Relaxed structures from a DFT study of a Ga vacancy near the interface of HfO2 on GaN(0001)

They can include metastable forms and reference structures, such as a clean host or a free molecule. Learned potentials proposed many of the starting structures, and made any amorphous part.

A periodic cell (Ga74H4Hf36N75O73, charge -2, net moment 1 μB), relaxed in HSE06:
262
Lattice="11.4785 0 0 -0.4415 11.47 0 0.3635 -0.1144 23.3649" pbc="T T T"
N 6.705 0.449 0.082
N 8.903 2.602 0.118
N 5.797 3.443 0.107
N 10.289 7.878 0.1
N 0.991 10.341 0.118
N 2.667 3.987 0.164
N 4.912 6.463 0.242
N 7.035 8.681 0.239
N 0.578 1.756 0.254
N 8.054 5.672 0.288
N 1.902 7.179 0.322
N 4.197 9.409 0.27
N 9.351 10.965 0.337
N 3.676 1.025 0.387
Ga 4.361 4.63 0.749
Ga 9.992 6.04 0.699
Ga 0.596 8.471 0.712
Ga 8.865 9.089 0.728
Ga 8.47 0.865 0.771
Ga 10.654 3.001 0.842
Ga 7.561 3.828 0.782
Ga 2.804 10.647 0.759
Ga 5.406 1.688 0.864
Ga 5.875 10.128 0.86
Ga 0.124 0.022 0.962
Ga 2.32 2.286 0.994
Ga 6.691 6.897 0.966
Ga 3.567 7.677 1.003
N 9.847 6.115 2.711
N 0.533 8.468 2.744
N 8.923 9.168 2.736
N 8.496 0.794 2.759
N 5.411 1.582 2.813
N 10.695 3.065 2.807
N 7.611 3.853 2.772
N 4.503 4.62 2.77
N 5.867 10.021 2.823
N 2.758 10.711 2.776
N 0.093 0.015 2.873
N 2.31 2.294 2.909
N 6.723 6.895 2.878
N 3.645 7.687 2.918
N 1.425 5.377 3.077
Ga 6.746 0.317 3.436
Ga 3.653 1.007 3.431
Ga 8.923 2.567 3.412
Ga 5.842 3.374 3.406
Ga 2.789 4.08 3.439
Ga 11.094 4.841 3.424
Ga 8.085 5.624 3.405
Ga 1.844 7.22 3.406
Ga 10.262 7.912 3.357
Ga 7.172 8.706 3.417
Ga 4.101 9.485 3.434
Ga 1 10.208 3.428
Ga 9.344 10.949 3.401
Ga 0.524 1.805 3.468
Ga 4.947 6.376 3.457
N 10.244 7.906 5.349
N 6.736 0.272 5.383
N 3.64 1.019 5.383
N 0.524 1.798 5.413
N 8.933 2.554 5.383
N 5.845 3.337 5.369
N 2.752 4.093 5.406
N 11.12 4.849 5.396
N 8.059 5.622 5.375
N 4.956 6.384 5.408
N 1.848 7.16 5.393
N 7.165 8.682 5.382
N 4.083 9.45 5.393
N 0.98 10.202 5.391
N 9.358 10.956 5.367
Ga 11.561 0.002 6.003
Ga 8.496 0.765 6.017
Ga 5.409 1.542 5.985
Ga 2.306 2.295 5.991
Ga 10.687 3.073 6.043
Ga 7.614 3.838 5.999
Ga 4.522 4.602 6.011
Ga 1.413 5.37 6.01
Ga 9.812 6.137 6.025
Ga 6.726 6.898 6.012
Ga 3.622 7.664 6.005
Ga 0.516 8.419 6.015
Ga 8.928 9.176 6.019
Ga 5.846 9.955 6.014
Ga 2.75 10.706 6.011
N 5.413 1.514 7.923
N 2.303 2.285 7.934
N 11.557 0.006 7.956
N 8.492 0.744 7.97
N 10.694 3.07 8.014
N 7.616 3.822 7.953
N 4.523 4.589 7.951
N 1.404 5.351 7.98
N 9.802 6.122 7.987
N 6.712 6.892 7.978
N 3.609 7.646 7.967
N 0.505 8.403 7.977
N 8.921 9.175 7.982
N 5.833 9.933 7.962
N 2.74 10.695 7.954
Ga 3.645 1.018 8.541
Ga 5.842 3.292 8.548
Ga 2.755 4.066 8.543
Ga 6.718 0.237 8.599
Ga 0.554 1.773 8.6
Ga 8.915 2.522 8.592
Ga 8.032 5.61 8.605
Ga 4.936 6.376 8.597
Ga 1.844 7.141 8.6
Ga 7.155 8.68 8.639
Ga 4.07 9.428 8.599
Ga 0.961 10.2 8.564
Ga 9.373 10.948 8.644
Ga 11.12 4.866 8.652
Ga 10.219 7.899 8.655
N 6.717 0.213 10.54
N 3.662 1.014 10.457
N 5.845 3.261 10.47
N 2.787 4.04 10.472
N 4.048 9.423 10.547
N 0.951 10.199 10.493
N 0.579 1.777 10.566
N 8.909 2.488 10.551
N 8.003 5.592 10.553
N 4.899 6.366 10.556
N 1.816 7.122 10.572
N 10.202 7.883 10.612
N 7.135 8.687 10.588
N 9.389 10.946 10.603
N 11.122 4.866 10.661
Ga 2.388 2.272 11.122
Ga 10.681 3.036 11.089
Ga 7.577 3.784 11.086
Ga 4.547 4.537 11.114
Ga 1.494 5.284 11.13
Ga 0.489 8.448 11.119
Ga 2.724 10.724 11.082
Ga 11.595 -0.014 11.239
Ga 8.456 0.68 11.197
Ga 5.408 1.499 11.177
Ga 6.686 6.903 11.15
Ga 3.578 7.661 11.187
Ga 9.719 6.127 11.336
Ga 8.897 9.17 11.344
Ga 5.787 9.948 11.273
O 10.58 2.79 12.923
O 7.564 3.672 12.948
O 4.834 4.219 12.924
O 2.098 5.261 12.92
H 8.877 9.245 12.897
O 2.503 11.005 12.856
O 5.344 1.265 12.967
O 2.513 2.367 12.996
O 6.427 6.889 12.978
O 0.636 8.587 12.983
O 0.337 0.074 13.094
O 8.296 0.601 13.1
O 9.283 6.215 13.117
O 3.387 7.852 13.056
O 5.642 9.914 13.12
Hf 1.534 7.001 13.902
Hf 0.683 1.925 13.967
Hf 8.821 2.423 13.997
Hf 6.47 5.093 14.076
Hf 3.894 0.813 14.183
Hf 5.12 8.019 14.181
Hf 3.386 4.31 14.334
Hf 1.214 10.173 14.318
O 4.735 6.03 14.598
Hf 6.825 11.071 14.643
O 11.468 5.936 14.687
O 6.765 8.97 14.994
O 1.861 0.792 15.114
O 1.546 3.42 15.113
Hf 9.476 6.112 15.06
O 8.996 4.047 15.155
O 3.043 10.43 15.156
O 10.445 1.74 15.298
O 2.451 5.857 15.409
O 5.505 0.366 15.542
O 7.672 1.639 15.503
O 3.96 2.523 15.468
O 1.474 8.255 15.458
O 7.466 6.256 15.562
O 6.003 4.071 15.735
O 11.281 10.096 15.738
O 8.476 10.663 15.836
O 4.255 8.356 16.071
O 9.653 7.849 16.294
Hf 0.757 4.87 16.356
Hf 10.663 0.105 16.623
Hf 5.933 2.203 16.721
Hf 7.786 8.827 16.673
O 10.157 5.149 16.904
Hf 4.119 10.351 16.87
Hf 2.383 2.161 17.033
Hf 2.949 7.113 16.975
Hf 9.4 3.144 17.071
O 6.163 10.187 17.12
Hf 0.019 8.576 17.189
O 0.146 3.217 17.307
O 4.611 5.806 17.3
Hf 6.607 5.438 17.364
O 0.755 6.592 17.433
O 0.832 0.882 17.496
O 2.386 4.387 17.508
O 3.578 0.536 17.646
O 7.511 3.461 17.568
O 6.736 7.5 17.848
O 2.03 8.911 17.863
O 9.777 1.363 18.021
O 4.42 2.905 18.131
O 10.441 10.117 18.115
O 6.074 0.957 18.37
O 8.43 5.987 18.734
O 8.039 9.535 18.684
Hf 10.357 5.809 18.838
O 4.369 9.717 18.836
Hf 3.827 4.827 18.912
O 3.081 6.782 18.998
Hf 11.561 2.118 19.085
O 2.157 2.317 19.101
O 10.779 7.761 19.117
O 5.929 4.882 19.225
Hf 6.237 10.594 19.165
O 10.127 3.762 19.252
Hf 4.13 1.346 19.6
Hf 7.62 7.616 19.726
Hf 2.827 8.77 19.762
Hf 9.563 10.395 19.916
O 11.401 0.413 20.187
O 8.277 0.11 20.437
O 2.315 10.616 20.387
O 6.298 8.969 20.529
O 5.571 0.115 20.708
O 5.421 2.56 20.726
O 1.656 4.868 20.877
O 10.146 5.844 20.942
O 8.998 8.58 20.851
O 4.191 5.048 21.032
O 1.381 7.716 20.988
O 11.393 2.675 21.117
O 7.911 3.297 21.181
Hf 6.112 4.446 21.162
O 3.945 7.848 21.237
O 6.85 6.478 21.253
Hf 10.865 7.808 21.295
O 11.05 9.819 21.297
Hf 6.989 1.318 21.449
O 2.676 1.583 21.389
Hf 1.432 -0.096 21.539
Hf 9.894 3.85 21.531
Hf 2.677 6.334 21.813
Hf 1.648 3.323 22.09
Hf 5.7 8.048 22.177
H 3.926 1.06 22.746
H 8.288 5.78 22.664
H 9.821 10.832 22.692
N 11.233 4.47 23.173

A periodic cell (Ga74H4Hf36N75O73, charge -3), relaxed in HSE06:
262
Lattice="11.4785 0 0 -0.4415 11.47 0 0.3635 -0.1144 23.3649" pbc="T T T"
N 5.82 3.518 0.037
N 9.048 2.733 0.092
N 0.997 10.4 0.12
N 6.779 0.489 0.191
N 0.682 1.866 0.173
N 10.268 7.99 0.167
N 7.058 8.752 0.275
N 4.185 9.482 0.274
N 3.7 1.127 0.365
N 8.069 5.778 0.356
N 4.931 6.546 0.375
N 9.392 11.081 0.364
N 1.859 7.283 0.535
Ga 7.622 3.921 0.73
Ga 4.397 4.727 0.731
Ga 8.568 0.998 0.824
Ga 5.442 1.763 0.845
Ga 10.848 3.167 0.778
Ga 9.923 6.205 0.834
Ga 0.558 8.597 0.81
Ga 8.861 9.213 0.776
Ga 2.807 10.734 0.775
Ga 0.179 0.161 0.929
Ga 2.33 2.444 0.943
Ga 5.887 10.148 0.897
Ga 6.714 6.994 1.019
Ga 3.56 7.758 1.053
N 7.617 3.921 2.744
N 4.496 4.676 2.744
N 8.521 0.891 2.782
N 5.424 1.658 2.791
N 10.727 3.168 2.758
N 9.838 6.203 2.788
N 0.513 8.562 2.808
N 8.921 9.265 2.776
N 2.76 10.794 2.779
N 0.115 0.116 2.852
N 2.334 2.4 2.86
N 6.733 6.972 2.929
N 5.863 10.089 2.853
N 1.423 5.435 2.996
N 3.639 7.767 2.963
Ga 6.758 0.394 3.425
Ga 3.655 1.103 3.404
Ga 0.548 1.909 3.442
Ga 8.963 2.674 3.392
Ga 5.845 3.448 3.391
Ga 2.735 4.216 3.439
Ga 11.181 4.942 3.428
Ga 8.082 5.686 3.432
Ga 4.939 6.443 3.447
Ga 1.816 7.208 3.378
Ga 10.253 8.002 3.412
Ga 1.002 10.295 3.444
Ga 9.374 11.043 3.407
Ga 7.173 8.782 3.451
Ga 4.092 9.556 3.456
N 6.74 0.338 5.377
N 3.641 1.084 5.362
N 0.528 1.87 5.395
N 8.943 2.622 5.37
N 5.853 3.397 5.356
N 2.767 4.143 5.424
N 11.098 4.909 5.424
N 8.05 5.68 5.395
N 4.952 6.441 5.407
N 1.843 7.239 5.412
N 10.233 7.974 5.388
N 7.165 8.748 5.41
N 4.084 9.519 5.409
N 0.977 10.279 5.403
N 9.365 11.025 5.373
Ga 11.565 0.079 6.001
Ga 8.499 0.837 6.002
Ga 5.407 1.605 5.968
Ga 2.311 2.36 5.978
Ga 10.691 3.141 6.042
Ga 7.617 3.893 5.995
Ga 4.523 4.658 6.003
Ga 1.41 5.433 5.956
Ga 9.807 6.192 6.035
Ga 6.716 6.955 6.013
Ga 3.61 7.721 5.991
Ga 0.52 8.482 6.015
Ga 8.926 9.248 6.034
Ga 5.844 10.021 6.016
Ga 2.749 10.774 6.003
N 5.405 1.56 7.911
N 2.295 2.323 7.923
N 4.525 4.635 7.946
N 2.735 10.741 7.945
N 11.55 0.055 7.958
N 8.486 0.794 7.961
N 10.687 3.109 8.019
N 7.614 3.864 7.951
N 1.393 5.394 7.964
N 9.786 6.173 8.001
N 6.705 6.936 7.983
N 3.606 7.692 7.963
N 0.491 8.454 7.982
N 8.91 9.229 7.996
N 5.827 9.98 7.966
Ga 3.634 1.061 8.525
Ga 5.839 3.338 8.533
Ga 2.747 4.112 8.505
Ga 6.714 0.283 8.584
Ga 0.551 1.819 8.595
Ga 8.91 2.567 8.591
Ga 11.11 4.913 8.633
Ga 8.021 5.652 8.609
Ga 4.927 6.421 8.589
Ga 1.834 7.181 8.569
Ga 7.145 8.72 8.639
Ga 4.06 9.469 8.586
Ga 0.959 10.245 8.551
Ga 9.364 11 8.64
Ga 10.207 7.947 8.657
N 3.641 1.038 10.439
N 2.776 4.068 10.437
N 6.708 0.239 10.527
N 5.839 3.294 10.451
N 4.883 6.395 10.55
N 1.798 7.149 10.545
N 4.034 9.448 10.538
N 0.953 10.226 10.479
N 0.572 1.803 10.562
N 8.898 2.516 10.554
N 7.983 5.617 10.56
N 10.182 7.921 10.619
N 7.122 8.706 10.591
N 9.373 10.982 10.605
N 11.094 4.898 10.65
Ga 5.388 1.533 11.134
Ga 2.382 2.308 11.103
Ga 10.676 3.065 11.079
Ga 7.564 3.807 11.095
Ga 4.53 4.563 11.087
Ga 1.471 5.307 11.073
Ga 0.48 8.476 11.1
Ga 2.718 10.754 11.082
Ga 11.593 0.001 11.211
Ga 8.437 0.714 11.195
Ga 6.665 6.922 11.16
Ga 3.553 7.683 11.168
Ga 5.77 9.968 11.244
Ga 9.695 6.163 11.342
Ga 8.879 9.204 11.342
O 5.304 1.288 12.904
O 10.597 2.768 12.906
O 4.794 4.194 12.891
O 2.03 5.238 12.865
H 8.817 9.312 12.899
O 2.561 10.96 12.877
O 2.513 2.393 12.973
O 7.555 3.649 12.957
O 6.373 6.856 12.984
O 3.338 7.827 13.041
O 0.618 8.583 12.96
O 0.381 -0.002 13.056
O 8.251 0.609 13.12
O 9.226 6.276 13.117
O 5.64 9.89 13.096
Hf 0.69 1.831 13.935
Hf 1.446 6.952 13.862
Hf 8.868 2.416 13.99
Hf 6.402 5.048 14.066
Hf 3.977 0.757 14.209
Hf 5.035 7.938 14.187
Hf 3.278 4.209 14.258
Hf 1.26 10.135 14.319
O 4.667 5.956 14.589
Hf 6.81 10.917 14.55
O 11.381 5.918 14.661
O 6.704 8.884 14.979
O 1.931 0.744 15.095
O 1.457 3.348 15.069
O 9.096 4.056 15.095
Hf 9.399 6.131 15.071
O 10.493 1.576 15.179
O 3.115 10.388 15.213
O 2.343 5.75 15.323
O 5.725 0.469 15.398
O 3.926 2.469 15.439
O 1.425 8.219 15.405
O 7.387 6.218 15.613
O 7.934 1.831 15.736
O 6.039 3.976 15.699
O 11.307 10.117 15.735
O 8.362 10.586 15.901
O 4.186 8.174 16.058
Hf 0.623 4.766 16.29
O 9.601 7.85 16.319
Hf 10.582 0.07 16.61
Hf 6.018 2.136 16.674
Hf 7.677 8.687 16.691
O 10.033 5.17 16.924
Hf 2.911 6.887 16.919
Hf 2.455 2.035 17.045
Hf 9.247 3.109 17.022
Hf 3.798 10.018 17.105
O 4.472 5.593 17.248
Hf 0.055 8.547 17.168
O 5.862 9.965 17.159
O 11.386 3.196 17.265
O 2.291 4.242 17.401
Hf 6.42 5.364 17.419
O 0.697 6.51 17.362
O 0.821 0.91 17.491
O 3.607 0.464 17.738
O 7.427 3.525 17.709
O 2.135 8.785 17.773
O 6.603 7.389 17.89
O 9.734 1.35 18.007
O 4.509 2.859 18.013
O 10.436 10.083 18.062
O 6.153 0.838 18.335
O 7.948 9.445 18.62
Hf 10.364 5.852 18.822
O 8.443 5.993 18.812
O 2.947 6.552 18.917
Hf 3.563 4.577 18.994
Hf 11.519 2.115 19.065
O 10.957 7.798 19.124
O 4.239 9.525 19.077
Hf 6.123 10.391 19.125
O 2.129 2.49 19.16
O 10.223 3.806 19.385
O 5.659 5.033 19.376
Hf 4.553 1.484 19.59
Hf 7.469 7.467 19.789
Hf 9.552 10.246 19.846
Hf 2.763 8.252 19.962
O 11.339 0.395 20.17
O 1.795 9.925 20.33
O 6.382 2.377 20.422
O 7.93 11.363 20.416
O 4.197 3.295 20.64
O 6.285 8.93 20.6
O 8.966 8.399 20.704
O 5.629 0.015 20.776
O 2.216 4.815 20.756
O 10.278 5.882 20.937
O 2.953 1.009 21.108
O 0.277 2.798 21.087
Hf 6.267 4.259 21.156
O 8.17 3.923 21.337
O 1.27 7.309 21.271
O 3.943 7.542 21.337
O 6.747 6.401 21.351
Hf 10.84 7.808 21.37
O 10.814 9.819 21.425
Hf 0.951 11.135 21.433
Hf 7.164 0.945 21.492
Hf 2.29 2.931 21.473
Hf 10.137 3.962 21.53
Hf 5.588 7.991 22.215
Hf 1.794 5.716 22.631
H 3.985 1.01 22.711
H 8.306 5.809 22.72
H 9.828 10.92 22.716
N 11.404 4.809 23.243
N 3.043 3.974 23.304

A periodic cell (Ga75H4Hf36N75O73), relaxed in r2SCAN:
263
Lattice="11.4785 0 0 -0.4415 11.47 0 0.3635 -0.1144 23.3649" pbc="T T T"
N 6.736 0.446 0.066
N 9.003 2.633 0.133
N 5.798 3.43 0.085
N 2.581 4.041 0.077
N 10.263 7.889 0.058
N 1.007 10.275 0.071
N 0.598 1.667 0.196
N 11.017 4.747 0.167
N 4.865 6.451 0.188
N 1.836 7.055 0.209
N 6.997 8.667 0.205
N 4.151 9.383 0.189
N 8.024 5.665 0.276
N 9.353 10.962 0.273
N 3.691 1.024 0.376
Ga 4.399 4.62 0.703
Ga 0.545 8.458 0.695
Ga 8.827 9.107 0.654
Ga 8.503 0.876 0.775
Ga 7.568 3.817 0.78
Ga 1.267 5.279 0.845
Ga 9.853 6.13 0.807
Ga 5.841 10.112 0.824
Ga 2.805 10.642 0.755
Ga 5.421 1.677 0.851
Ga 2.266 2.25 0.898
Ga 10.772 2.953 0.867
Ga 6.641 6.891 0.944
Ga 3.556 7.669 0.939
Ga -0.316 11.45 0.925
N 8.478 0.8 2.739
N 4.451 4.618 2.718
N 0.513 8.438 2.695
N 8.889 9.18 2.682
N 2.731 10.713 2.746
N 0.075 -0.012 2.839
N 5.395 1.585 2.791
N 2.285 2.309 2.832
N 10.689 3.048 2.822
N 7.587 3.856 2.754
N 1.367 5.355 2.789
N 9.788 6.141 2.769
N 6.675 6.898 2.849
N 5.825 10.02 2.782
N 3.578 7.676 2.852
Ga 6.721 0.316 3.414
Ga 3.625 1.025 3.391
Ga 8.906 2.573 3.404
Ga 5.805 3.38 3.384
Ga 2.714 4.104 3.411
Ga 11.087 4.848 3.424
Ga 8.03 5.63 3.419
Ga 4.896 6.378 3.422
Ga 1.793 7.153 3.4
Ga 10.22 7.941 3.359
Ga 7.141 8.713 3.385
Ga 4.061 9.474 3.406
Ga 0.98 10.187 3.403
Ga 9.322 10.95 3.38
Ga 0.518 1.782 3.452
N 3.61 1.037 5.348
N 5.81 3.36 5.343
N 10.214 7.934 5.334
N 7.135 8.7 5.349
N 9.328 10.973 5.343
N 6.706 0.289 5.361
N 0.502 1.801 5.394
N 8.897 2.573 5.368
N 2.71 4.111 5.367
N 11.089 4.865 5.383
N 8.015 5.64 5.373
N 4.914 6.402 5.37
N 1.81 7.158 5.36
N 4.051 9.458 5.359
N 0.956 10.205 5.36
Ga 11.536 0.006 5.979
Ga 8.468 0.785 6
Ga 5.378 1.565 5.96
Ga 2.279 2.313 5.966
Ga 10.657 3.082 6.017
Ga 7.577 3.854 5.99
Ga 4.481 4.62 5.981
Ga 1.376 5.378 5.999
Ga 9.777 6.158 6
Ga 6.684 6.922 5.99
Ga 3.582 7.678 5.978
Ga 0.489 8.429 5.998
Ga 8.894 9.199 6.002
Ga 5.814 9.972 5.985
Ga 2.722 10.723 5.981
N 11.532 0.02 7.933
N 5.382 1.561 7.907
N 2.272 2.317 7.912
N 7.58 3.859 7.948
N 4.486 4.625 7.924
N 3.573 7.679 7.939
N 5.803 9.972 7.936
N 2.714 10.724 7.929
N 8.466 0.78 7.958
N 10.655 3.087 7.992
N 1.371 5.377 7.965
N 9.767 6.158 7.963
N 6.676 6.932 7.956
N 0.48 8.428 7.955
N 8.893 9.208 7.962
Ga 3.613 1.049 8.509
Ga 5.805 3.343 8.538
Ga 2.725 4.096 8.521
Ga 0.938 10.221 8.545
Ga 6.689 0.279 8.566
Ga 0.52 1.79 8.562
Ga 8.877 2.562 8.586
Ga 11.075 4.888 8.608
Ga 7.999 5.655 8.582
Ga 4.901 6.413 8.565
Ga 1.814 7.17 8.579
Ga 10.194 7.934 8.634
Ga 7.127 8.722 8.611
Ga 4.045 9.456 8.572
Ga 9.347 10.979 8.624
N 3.625 1.058 10.434
N 6.69 0.288 10.514
N 0.543 1.789 10.531
N 5.804 3.35 10.478
N 2.751 4.084 10.462
N 7.973 5.666 10.54
N 4.87 6.42 10.523
N 4.037 9.46 10.531
N 0.939 10.222 10.481
N 8.86 2.554 10.57
N 11.064 4.888 10.607
N 1.79 7.155 10.556
N 10.184 7.935 10.594
N 7.115 8.755 10.564
N 9.365 10.991 10.59
Ga 2.708 10.759 11.043
Ga 5.373 1.571 11.118
Ga 2.33 2.307 11.064
Ga 10.665 3.06 11.054
Ga 7.536 3.877 11.094
Ga 4.503 4.618 11.102
Ga 1.414 5.319 11.06
Ga 6.649 6.973 11.11
Ga 0.47 8.477 11.122
Ga 11.578 -0.002 11.224
Ga 8.435 0.73 11.168
Ga 3.551 7.698 11.168
Ga 5.776 10.024 11.222
Ga 9.705 6.178 11.292
Ga 8.876 9.215 11.335
O 2.581 11.008 12.839
O 5.282 1.52 12.915
O 10.602 2.725 12.885
O 1.831 5.203 12.887
O 6.344 7.034 12.934
H 8.855 9.298 12.882
O 2.399 2.421 12.973
O 7.523 3.864 12.988
O 4.659 4.491 12.99
O 0.661 8.581 13
O 0.378 -0.015 13.085
O 8.324 0.675 13.096
O 9.391 6.268 13.095
O 3.38 7.839 13.053
O 5.647 10.129 13.09
Hf 8.799 2.57 13.861
Hf 1.533 6.988 13.888
Hf 0.583 1.77 14.029
Hf 3.062 4.027 14.116
Hf 6.308 5.283 14.148
Hf 5.178 8.312 14.079
Hf 4.004 0.773 14.153
Hf 1.367 10.126 14.335
Hf 7.042 11.121 14.68
O 0.023 6.008 14.892
O 4.841 6.425 14.869
O 6.948 9.056 14.865
Hf 9.463 6.112 15.027
O 1.994 0.722 15.074
O 9.43 4.01 15.066
O 3.264 10.38 15.119
O 10.489 1.621 15.314
O 1.394 3.261 15.258
O 2.527 5.682 15.312
O 3.98 2.537 15.407
O 5.679 0.457 15.478
O 7.482 6.351 15.488
O 1.64 8.189 15.476
O 7.893 1.751 15.558
O 6.287 4.021 15.691
O -0.052 10.082 15.744
O 8.645 10.662 15.868
O 4.568 8.543 16.103
O 9.696 7.878 16.174
Hf 0.841 4.903 16.43
Hf 3.676 6.87 16.575
Hf 7.872 8.732 16.608
Hf 10.771 0.05 16.674
Hf 5.969 2.253 16.69
Hf 9.263 2.961 16.905
Hf 4.352 10.489 16.87
Hf 2.567 2.149 17.044
O 9.154 5.159 17.121
Hf 0.076 8.49 17.122
O 6.388 10.174 17.077
O 4.911 5.516 17.227
O 2.441 4.268 17.447
O 0.831 1.241 17.466
Hf 7.006 5.312 17.536
O 11.175 3.702 17.558
O 0.277 6.423 17.614
O 3.518 0.454 17.672
O 7.468 3.193 17.753
O 7.069 7.372 17.915
O 9.846 1.32 18.044
O 1.793 8.962 17.965
O 4.459 2.804 18.091
O 5.985 0.731 18.22
O 10.648 10.085 18.152
O 3.282 6.782 18.62
O 8.227 9.508 18.668
O 4.476 9.662 18.74
Hf 3.84 4.779 18.884
Hf 10.222 5.474 18.86
Hf 6.415 10.49 19.146
Hf 11.543 2.196 19.162
O 5.89 4.835 19.246
O 10.122 7.524 19.245
O 2.198 2.465 19.277
O 8.259 5.62 19.321
Hf 4.33 1.121 19.59
Hf 2.87 8.727 19.552
O 10.044 3.557 19.663
Hf 7.955 7.583 19.788
Hf 9.684 10.407 19.916
O 11.415 0.549 20.335
O 2.498 10.567 20.34
O 8.375 0.112 20.372
O 1.896 4.966 20.367
O 6.439 8.888 20.446
O 5.603 2.449 20.637
O 5.732 -0.003 20.676
O 1.418 7.614 20.794
O 11.345 9.734 21.014
Hf 6.283 4.397 21.103
O 4.158 4.683 21.065
O 10.316 5.742 21.107
O 4.033 7.708 21.057
O 9.074 8.796 21.111
O 0.313 2.926 21.237
Hf 10.881 7.748 21.244
O 3.021 1.389 21.331
O 7.994 3.272 21.298
O 6.892 6.47 21.323
Hf 7.112 1.274 21.442
Hf 2.252 3.25 21.408
Hf 1.115 11.259 21.506
Hf 2.752 6.334 21.607
Hf 10.037 3.825 21.692
Hf 5.768 8.024 22.085
H 8.268 5.779 22.649
H 9.774 10.899 22.623
H 3.997 0.995 22.72
